Simulation summary

r2SCAN+D3(BJ) gives AcFBrI [R3m] a calculated band gap of 4.06 eV.

rVV10 gives a neutral sulfur-site vacancy (site 8 of 9) in Hf₃Zr₂S₉Se [P3m1] (45-atom cell) (remark: doubtful) a total spin magnetic moment of the cell of 0.149 μ_B and a highest spin magnetic moment among all atomic sites of 0.022 μ_B.

DFT-HSE06 predicts that the (010) surface of Sc₆As₂S [C2/m] (7.4 Å film) has a DOS near EF (about ±0.2 eV) of 0.729 states/eV per atom.

DFT-r2SCAN predicts that LiNiSO4F [P-1] has a highest spin magnetic moment among all atomic sites of 1.731 μ_B.

DD-RSH-CAM gives InGa₆As₇ [I4̄m2] a calculated widest band gap in the vicinity of the Fermi level of 1.181 eV and a calculated energy gap between occupied and unoccupied states of 1.181 eV.

DFT-PBEsol gives a substitutional platinum dopant in vanadium [Im3̄m] (6.25% Pt) a DOS near EF (about ±0.4 eV) of 1.320 states/eV per atom.

r2SCAN+rVV10 predicts that Hf₄FeZn [P4/mmm] (remark: doubtful: a missing or small moment may come from starting with too little spin, or none) has a DOS near EF (about ±0.4 eV) of 0.672 states/eV per atom.

DFT-r2SCAN predicts that an oxygen substitutional on carbon in Zr₃AlC₂ MAX phase (25% O) has a cell length a of 3.301 Å, a lattice parameter c of 19.93 Å, a ⟨dNN⟩ (dopant site, 6-fold coordination) of 2.367 Å and an atomic volume change ΔΩ/Ω0 of -2.081 %.

WC predicts that a gold substitutional on rhodium (site 4 of 4) in RuRh₇Pt₄ [P3̄m1] (14.3% Au) has a DOS near EF (about ±0.4 eV) of 1.381 states/eV per atom.

DFT-r2SCAN gives a (10-10) film of La₃IrNi₂Zn₃ (about 12 Å thick (on the ordered crystal's own axes), with Ce for the outermost La) (remark: doubtful) an electron work function of 2.85 eV.

DFT-PBEsol gives the (112̄0) surface of Ga₃Al₂P₄Sb [R3m] (7.9 Å film) a valence band maximum below the vacuum level of 5.15 eV.

r2SCAN+rVV10 gives a cobalt substitutional on platinum (next to 3 In and 9 Pt) in Pt₅In [P6̄2m] (20% Co) a DOS near EF (about ±0.4 eV) of 0.771 states/eV per atom, a near-EF spin polarization of -38.62 %, a total spin magnetic moment of the cell of 2.228 μ_B and a highest spin magnetic moment among all atomic sites of 2.114 μ_B.

DFT-r2SCAN gives MgY₂Rh [P4/mmm] a cell length a of 3.482 Å and a lattice parameter c of 7.941 Å.

DFT-PBEsol predicts that AgPbSeF [P4/nmm] has a cell volume per atom of 19.6 Å^3/atom.

HISS predicts that the (010) surface of Ag2TlAsS4 [I222] (10.2 Å film) has a valence band maximum below the vacuum level of 6.23 eV.

DFT-r2SCAN predicts that neutral antisite selenium on the sulfur sublattice (site 1 of 4) in MgZn₅S₄Se₂ [P3m1] (36-atom cell) has an average displacement of first-nearest-neighbor atoms away from the defect site of 0.090 Å and a max. displacement of host atoms of 0.095 Å.